Simulation summary

kesterite Cu2ZnGeS4 [I-4, No. 82] was studied in hybrid DFT (HSE06), where its average volume per atom equals 18.9 A^3/atom.